Calculated properties

NiAl (Pm-3m, No. 221), Cr diffusing by the vacancy mechanism, substitutional on the Al site, paired with V_Al by r²SCAN (remark: not checked against measurements; activation energies built on it missed their lab check) → migration barrier (in all three dimensions) 2.31 eV, top of the highest hop in which the guest moves (above the lowest guest-vacancy pair) 2.31 eV
interstitial-type O defect near the boundary of non-crystalline HfO2 on non-crystalline Al2O3, in amorphous Al2O3, 5.5 Å away from interface 1, relaxed coordination 1 × Al + 1 × O in charge state +1 and 3 × Al in charge state -2 by TASK (remark: one site in one model; the glass itself may hold the carrier; not converged with the cell's size; the same calculation in HSE06 missed its lab check) → transition level above valence band of amorphous HfO2 (0/-2) 0.89 eV
Ru(PF3)5(ads) → Ru(PF3)4(ads) + PF3(ads) on H-covered Ru(0001), initial H coverage 7.5 atoms nm⁻², supercell area of 1.59 nm² by RPBE//rev-vdW-DF2 (remark: the barrier may be too high, as the path starts above the reactants' lowest state; no saddle was found on the path) → energy of the proposed path's top relative to the gas-phase reactant 2.86 eV
m-HfO2, Zr_Hf-Sn_Hf, charge 0, atom: Zr with 7 O at 2.05 to 2.27 Å, part of the defect by r²SCAN ΔSCF (remark: such values missed their lab check, which had only other elements) → core-level Zr 3d binding-energy shift (relative to Zr on Hf's site at charge 0) 0.04 eV, initial-state part of the Zr 3d shift (relative to Zr on Hf's site at charge 0) 0.04 eV, final-state (screening) part of the Zr 3d shift (relative to Zr on Hf's site at charge 0) 0.00 eV
clean TiN(100) slab, C atom (in C6H18HfN3; bonded to 3 H and N; one of 6 alike) of the adsorbed product of the step Hf(NMe2)4 → Hf(NMe2)3* + NMe2*, adsorbed at an areal density of 0.86/nm² by r²SCAN ΔSCF on r²SCAN+rVV10 geometries (remark: not checked against measurements; the program warned about the relaxation's electronic state; the product may have lower forms; the hole is probably overscreened in this small cell) → core-level C 1s binding-energy shift (relative to C bonded to 3 H and N in gaseous Hf(NMe2)4, a mean over 8 such atoms, after adding the adsorbate-free surface's work function) -1.49 eV, final-state (screening) part of the C 1s shift (relative to C bonded to 3 H and N in gaseous Hf(NMe2)4, a mean over 8 such atoms, after adding the adsorbate-free surface's work function) -2.04 eV
Si, Te_Si-Te_Si, ground-state configuration in each charge state by r²SCAN → relaxation volume (charge 0) 23.1 Å³, slope of the formation energy with tensile biaxial strain in the (001) plane (charge 0) -177 meV/%, slope of the formation energy with tensile strain under uniaxial stress along [110] (charge 0, minimum over orientations) -84 meV/%, slope of the formation energy with tensile strain under uniaxial stress along [110] (charge 0, maximum over orientations) -81 meV/%
Ge on Hf's site near the interface of monoclinic HfO2(001) on amorphous SiO2, 0.5 Å into the monoclinic HfO2 from interface 2, at a site bonded to 7 O, Fermi level at the VBM of monoclinic HfO2, against Ge and hcp Hf by HSE (remark: one site in one model; includes a wider rearrangement of the stack; a hybrid's energy for a metal is a doubtful reference; not checked against measurements) → formation energy (charge +1) 5.42 eV
ZrSiO4 (I41/amd), La on Zr's site next to a vacancy of O, in its lowest form at each charge by DD-r²SCAN (remark: not checked against measurements) → lowest principal value of the elastic dipole (positive if it expands the crystal) (charge -1, Fermi level at the valence band top) 13.2 eV, middle principal value of the elastic dipole (positive if it expands the crystal) (charge -1, Fermi level at the valence band top) 20.3 eV, highest principal value of the elastic dipole (positive if it expands the crystal) (charge -1, Fermi level at the valence band top) 21.4 eV